H_i in a-In-Ga-Mg-O (In:Ga:Mg = 1:1:1) (mean over sites, EF = E_CBM, vs. ½H2) was studied in HISS (remark: a learned potential made the glass; not checked against measurements), where its formation energy (charge +1) equals 0.06 eV and its formation energy (charge -1, counting only the hydride at -1) equals 0.45 eV.
Within r2SCAN+rVV10//rev-vdW-DF2, SiH3* on Si-terminated tetragonal MoSi2(112) with Cl* preadsorbed at 8.1 nm⁻² (cell cross-section 1.24 nm^2) (remark: the same calculation in rev-vdW-DF2 missed its lab check on clean surfaces; the surface itself rearranges; the layer rearranges into a higher form than its reference, and a lower one may exist; the layer has a lower arrangement that the search missed; may include a further rebuilding of the surface) is found to have a formation energy (against SiH4(g) and H2(g)) of 0.25 eV and a change in adsorption energy from the clean surface (positive if weaker) of 1.10 eV.
an interstitial H atom close to the interface of a-Al2O3 with bixbyite-type In2O3(001) (1.2 Å into the amorphous Al2O3 from interface 1, bonded to 1 O at charge +1, bonded to 2 In at charge -1, Fermi level at the VBM of bixbyite In2O3, against H2 molecules) was studied in HISS (remark: one site in one model; not checked against measurements), where its formation energy (charge +1) equals -4.03 eV and its formation energy (charge 0) equals 2.47 eV.
Ta(CH3O)4(NH2) adsorbed on N-terminated ε-TaN(10-11) was studied in rev-vdW-DF2 (remark: this method missed its lab check; a bond is so stretched that an adsorbate may be little more than its pieces; some starts fell apart, so it may be short-lived), where its formation energy (against Ta(s), CH4(g), H2O(g), NH3(g) and H2(g)) equals -3.42 eV.
Within optB88-vdW//rev-vdW-DF2, atomic H adsorbed on Al-terminated θ-CuAl2(001) precovered with 16.4 H per nm² (1.46 nm² cell) (remark: the same calculation in rev-vdW-DF2 missed its lab check on clean surfaces; the surface itself rearranges; the search may have missed a lower arrangement of the layer; may include a further rebuilding of the surface) is found to have a formation energy (against H2(g)) of -0.02 eV and a change in adsorption energy from the clean surface (positive if weaker) of 0.12 eV.
Within optB88-vdW//rev-vdW-DF2, CH3O adsorbed on the (321) face of molybdenum with an existing adlayer of 1.8 acac/nm² (1.67 nm² cell, acac: acetylacetonate) (remark: the same calculation in rev-vdW-DF2 missed its lab check on clean surfaces; the layer has a lower arrangement that the search missed) is found to have a formation energy (against CH4(g), H2O(g) and H2(g)) of -0.96 eV.
interstitial carbon near the Si(001)/SiO2 interface (model 2) (1.3 Å into the Si from interface 1, bonded to 3 Si at charge +1, bonded to 3 Si at charge -2, Fermi level at the VBM of Si, against graphite) was studied in HISS (remark: one site in one model; its rebonding leaves an atom further out short of a bond; not checked against measurements), where its formation energy (charge -2) equals 5.82 eV.
Within HISS, near-interfacial V_N in an amorphous Al2O3/Si3N4 bilayer, both layers amorphous (in a-Si3N4 5.2 Å from interface 2, at a site bound to 3 Si, Fermi energy at the a-Si3N4 valence-band edge, against the isolated N2 molecule) (remark: one site in one model; not converged with the cell's size; not checked against measurements) is found to have a formation energy (charge -3) of 14.63 eV.
Ga on Al's site near the interface of amorphous Al2O3 on amorphous In3GaZn2O8 (5.1 Å into the amorphous Al2O3 from interface 1, at a site bonded to 5 O, Fermi level at the VBM of amorphous In3GaZn2O8, against α-Ga and fcc Al) was studied in HISS (remark: one site in one model; a hybrid's energy for a metal is a doubtful reference; not checked against measurements), where its formation energy (charge 0) equals 3.18 eV.
Within r2SCAN+rVV10//rev-vdW-DF2, OH adsorbed on Ir(111) precovered with 3.1 acac per nm² (1.61 nm² cell, acac: acetylacetonate) (remark: the same calculation in rev-vdW-DF2 missed its lab check on clean surfaces; the layer rearranges into a lower form than its reference; an adsorbed state may be short-lived; the layer has a lower arrangement that the search missed; the search may have missed a lower arrangement of the layer) is found to have a formation energy (against H2O(g) and H2(g)) of 0.10 eV.
AlH(CH3) on the CH3O-modified Al3Ta(110) slab (aluminum termination, initial CH3O surface density 8.6 per nm²) (cell cross-section 1.4 nm^2) was studied in RPBE//rev-vdW-DF2 (remark: the same calculation in rev-vdW-DF2 missed its lab check on clean surfaces; the surface itself rearranges; the layer rearranges into a lower form than its reference; an adsorbed state may be short-lived; the layer has a lower arrangement that the search missed), where its formation energy (against Al(s) and CH4(g)) equals 1.55 eV and its change in adsorption energy from the clean surface (positive if weaker) equals 1.17 eV.
Within r2SCAN+rVV10//rev-vdW-DF2, CH3CHCH on the mixed aluminum/ruthenium-terminated RuAl (110) surface (remark: the same calculation in rev-vdW-DF2 missed its lab check; some starts fell apart, so it may be short-lived; the slab's lower magnetic state isn't used) is found to have a formation energy (against CH4(g) and H2(g)) of 2.09 eV.
Within r2SCAN+rVV10//rev-vdW-DF2, CHCHCCHCHCHO adsorbed on the Rh(100) surface (remark: the same calculation in rev-vdW-DF2 missed its lab check) is found to have a formation energy (against CH4(g), H2O(g) and H2(g)) of 5.27 eV.
Within HSE, extra H atom at an interstitial site near the amorphous HfO2/amorphous In2O3 interface (depth of 2.3 Å in amorphous In2O3 from interface 1, 1 O neighbor(s) in charge state +1, 2 In neighbor(s) in charge state -1, EF = E_VBM of a-In2O3, referenced to molecular H2) (remark: one site in one model; its depth differs with its charge; not checked against measurements) is found to have a formation energy (charge -1) of 3.70 eV.
Within rev-vdW-DF2, SiH3 adsorbed on Si-terminated NbSi2(10-12) precovered with 16.3 F per nm² (1.53 nm² cell) (remark: this method missed its lab check on clean surfaces; the surface itself rearranges; the layer rearranges into a higher form than its reference, and a lower one may exist; the layer has a lower arrangement that the search missed; may include a further rebuilding of the surface) is found to have a formation energy (against SiH4(g) and H2(g)) of 0.43 eV and a change in adsorption energy from the clean surface (positive if weaker) of 1.34 eV.
Al(N(CH3)2)(acac) adsorbed on Al-terminated Ni2Al3(10-11) (acac: acetylacetonate) was studied in optB88-vdW//rev-vdW-DF2 (remark: the same calculation in rev-vdW-DF2 missed its lab check), where its formation energy (against Al(s), CH4(g), H2O(g), NH3(g) and H2(g)) equals 2.18 eV.